Calculated properties

[PBEsol] La6IrP2Se3 [P-1], Cl substituting for Se (site 2 of 2), 1 in 9: energy of substitution = 0.2 eV
[optPBE-vdW] coesite (SiO2), Zn atom occupying a Si lattice site (site 1 of 2), 1-in-8 replacement: energy of substitution = 8.6 eV
[r²SCAN] Hf3Ge2 [P4/mbm], Li atom occupying a Hf lattice site (4-fold site), 1-in-18 replacement: energy of substitution = 1.1 eV
[PBEsol] Fe2B [I4/mcm], Pd atom occupying a Fe lattice site, 1-in-16 replacement: energy of substitution = 1.1 eV
[PBEsol] melilite-type CuSr2Si2O7, Bi atom occupying a Cu lattice site, 1-in-4 replacement: energy of substitution = -0.9 eV
[PBEsol+D3] Ag3AsO4 [R3c], P atom occupying an O lattice site (1-fold site), 1-in-16 replacement (remark: doubtful: it includes the strain energy of another functional's geometry): energy of substitution = 1.8 eV
[HSE06] FeIr4Co3 [C2/m], Ni substituting for Ir, 1 in 16 (remark: doubtful: it includes the strain energy of another functional's geometry): energy of substitution = 0.0 eV
[PBEsol] Pt5Co4 [I4/mmm], Ga atom occupying a Pt lattice site (next to 8 Co and 4 Pt), 1-in-15 replacement (remark: doubtful): energy of substitution = -1.2 eV
[r²SCAN] Si5C7 [Pmm2], As atom occupying a Si lattice site (site 4 of 5), 1-in-20 replacement: energy of substitution = 3.3 eV
[r²SCAN] InSc3N4 [Pmmn], Sn atom occupying a Sc lattice site (site 2 of 3), 1-in-12 replacement: energy of substitution = 5.3 eV
[HSE06] Al3GaB2P6 [C2], Ge atom occupying a P lattice site (next to 2 Al and 2 B), 1-in-18 replacement (remark: doubtful: it includes the strain energy of another functional's geometry): energy of substitution = 1.9 eV
[PET-OMat-S (machine-learned potential)] Y2Pd3RhGe4 [C222], In substituting for Pd (4-fold site), 1 in 9: energy of substitution = 1.6 eV
[MACE-MPA-0+D3(BJ) (machine-learned potential)] Pt2Sn3S10 [C2/m], As atom occupying a S lattice site (site 1 of 5), 1-in-30 replacement: energy of substitution = 1.7 eV
[r2SCAN+rVV10+SOC] Ag5Au7 [C2/m], Zn atom occupying an Ag lattice site (next to 5 Ag and 7 Au), 1-in-15 replacement (remark: doubtful: it includes the strain energy of another functional's geometry): energy of substitution = -0.3 eV
[r²SCAN] Sr2Rh5Ge4 [Fmmm], Sb substituting for Ge, 1 in 12: energy of substitution = 0.1 eV
[SevenNet-0 (machine-learned potential)] TiAu2 [I4/mmm], Sc substituting for Ti, 1 in 9: energy of substitution = -1.1 eV
[N12] BiAgSBr2 [Cmcm], As atom occupying a S lattice site, 1-in-6 replacement (remark: doubtful: it includes the strain energy of another functional's geometry): energy of substitution = 1.1 eV
[PET-OMat-S (machine-learned potential)] AgCd2AlTe4 [I-42m], P substituting for Te, 1 in 16: energy of substitution = 0.8 eV
[PET-OMat-S (machine-learned potential)] Al3Sr3Ge2SbO14 [P321], Sc atom occupying a Sr lattice site, 1-in-6 replacement: energy of substitution = 0.8 eV
[MS0] Au3RbSi [R3], Pb atom occupying a Si lattice site, 1-in-7 replacement (remark: doubtful: it includes the strain energy of another functional's geometry): energy of substitution = 0.3 eV
[HSE06] ZnCdO2 [P2], Y atom occupying a Zn lattice site (site 2 of 2), 1-in-6 replacement (remark: doubtful: it includes the strain energy of another functional's geometry): energy of substitution = -4.1 eV
[HSE06] Ti4PdS8 [C2/m], Br substituting for S (site 1 of 3), 1 in 16 (remark: doubtful: it includes the strain energy of another functional's geometry): energy of substitution = 0.2 eV
[WC] Lu2Ge2O7 [C2/m], N atom occupying an O lattice site (site 3 of 3), 1-in-21 replacement (remark: doubtful: it includes the strain energy of another functional's geometry): energy of substitution = 4.5 eV
[HSE06] wurtzite-derived MgGeN2, Si atom occupying a N lattice site (site 2 of 2), 1-in-16 replacement (remark: doubtful): energy of substitution = 5.2 eV